[r²SCAN+rVV10] free-standing (101) slab of polar orthorhombic (Pca21) Hf0.5Zr0.5O2 with 8 cation layers, polar axis c, Hf and Zr in alternate planes, with 1 × (O replaced by N on the positive face and O replaced by F on the negative face) per 37 Å² cell (remark: not checked against measurements): spacing between cation layers 1 and 2 (counted from the polarization's positive face) = 1.692 Å, spacing between cation layers 2 and 3 (counted from the polarization's positive face) = 1.819 Å, spacing between cation layers 3 and 4 (counted from the polarization's positive face) = 1.846 Å, spacing between cation layers 4 and 5 (counted from the polarization's positive face) = 1.822 Å, spacing between cation layers 5 and 6 (counted from the polarization's positive face) = 1.788 Å, spacing between cation layers 6 and 7 (counted from the polarization's positive face) = 1.915 Å